First-principles data

[rev-vdW-DF2] Mo(CH2CHCH2)Cp(CO)2 adsorbed on Mo(321) (remark: some starts fell apart, so it may be short-lived): maximum C–C bond distance in the adsorbate = 1.47 Å, largest C-O bond length inside the adsorbate = 1.32 Å
[LDA] Σ = 13 (510)[001] symmetrical tilt grain boundary decorated with cobalt in face-centred cubic Cu, substituting for Cu, 1.02 solute atoms per nm²: local magnetic moment on the Co solute = 1.55 μ_B
[r²SCAN] a-InGaZnO4, In atom (bonded to 5 O; 3.17 Å from the defect) at interstitial H (charge -1; as H on metal; nearest metals Zn at 1.7 Å, Zn at 1.8 Å, In at 2.2 Å, Zn at 2.5 Å and In at 3.2 Å) (remark: such values missed their lab check, which had only other elements; a learned potential made the glass; usually not the lowest form at this charge): ¹¹⁵In C_Q = -169 MHz, EFG tensor asymmetry = 0.73
[r²SCAN+rVV10] lone magnesium atom on a free-standing one-layer 1T-TiS2 membrane with two S vacancies, one in each face and as near each other as possible, where it lands: QTAIM charge of Mg = 1.67 e, d_min(Mg–S) = 2.31 Å, d_min(Mg–Ti) = 3.16 Å
[r²SCAN + spin-orbit coupling + Boltzmann transport] Cu2 Ga1 Sr1 (space group R-3m, #166) (remark: the same calculation in r2SCAN missed its lab check): phonon-limited electrical resistivity along a at 295 K = 9.91 μΩ-cm, c-axis phonon-limited resistivity at 295 K = 96.6 μΩ-cm, ρ_ph,avg at 295 K (average over directions) = 14.1 μΩ-cm
[rev-vdW-DF2//r²SCAN+rVV10] α-cristobalite SiO2(101) with 4.9 single silanols per nm², etch step (*O)HfF3 + HF(g) + H2O(g) → *OH + HfF4(g) + H2O(g) (HF breaking the last Hf-O back bond, with H2O as the proton's relay; once the site has reacted with 2 HF; Hf in place of the reacting Si atom; the site also has a dative bond to *OH), 1.63 nm² cell (remark: r2SCAN+rVV10 missed its lab check on barriers; a barrierless path may exist; a higher saddle may lie on the way; the reference surface relaxed to a lower form; the saddle covers only a later part of the step; the saddle covers only part of the step): reverse activation energy from an intermediate = 0.43 eV
[r²SCAN+rVV10] ferroelectric o-phase (Pca21) ZrO2 (001) layer between two grounded Ru (0001) contacts, 8 cation planes thick, hcp Ru strained to fit the film, abrupt single-domain model, polarization counted from cubic fluorite, at the interface that the polarization points away from (remark: not checked against measurements; the electrode is strained by up to 5.5%): areal density of contacts between oxygen in the film and ruthenium in the electrode = 12.5 per nm², min. contact length (film O to electrode Ru) = 2.00 Å, average O(film)–Ru(electrode) contact distance = 2.13 Å, areal density of contacts between zirconium in the film and ruthenium in the electrode = 23.8 per nm², min. contact length (film Zr to electrode Ru) = 3.07 Å, average Zr(film)–Ru(electrode) contact distance = 3.50 Å
[r²SCAN+rVV10//rev-vdW-DF2] reaction CoH(tmeda)Cl* + H* → Co(tmeda)Cl* + H2* on Al/Co-terminated CoAl(110), tmeda: tetramethylethylenediamine (remark: this method puts whole depositions too far uphill; the energy of spin polarization is rev-vdW-DF2's; the program warned about an electronic state; the slab's lower magnetic state isn't used): reaction energy at infinite separation of the adsorbed species = 1.61 eV
[ωB97M-V/C-PCM//B3LYP-D4] the aqueous cleavage of the Hf-O bond of Hf(OH)3-OAl(OH)2(H2O) (a cluster model of doped or mixed HfO2) by F⁻, 3 further explicit waters, etchant at 1 mol/L, a path on which the metal first binds the new group (remark: this method missed its lab check; the change with temperature is unreliable; the metal has fewer neighbors than in many solids, so may react far more easily than its film; the metal may hold too few waters; ωB97M-V's barriers on metals are below measured ones; forms with a further bridge, which can be much lower, were left out): log10(k_Eyring/s⁻¹) per bond at 80 °C with 1 mol/L etchant = 2.1
[scalar-relativistic Hartree-Fock] isolated neutral Os–Au atom pair, lowest electronic state found, head-on collision, by centre-of-mass energy (remark: not checked against measurements): distance of closest approach r_0 at E = 300 eV = 1.017 Å, distance of closest approach r_0 at E = 1000 eV = 0.780 Å, distance of closest approach r_0 at E = 3000 eV = 0.590 Å
[TASK] interstitial H atom in the vicinity of the a-HfO2/a-In3GaZn2O8 interface, 3.0 Å into the amorphous In3GaZn2O8 from interface 1, bonded to 1 O at charge +1, bonded to 1 Ga + 1 In at charge -1 (remark: one site in one model; a metastable level in HSE06; the glass itself may hold the carrier; the same calculation in HSE06 missed its lab check): 0/-1 trap level above the valence band edge of amorphous In3GaZn2O8 = 0.23 eV
[rev-vdW-DF2//r²SCAN+rVV10] NiAl(110), terrace coverage 1.1 F/nm², etch step *NiF + *F → NiF2(g) (the Ni is an adatom, and takes F from the terrace), 0.92 nm² cell (remark: not checked against measurements; its electronic state is in doubt; the open-shell product is less sure): reaction energy to the separated products = 3.64 eV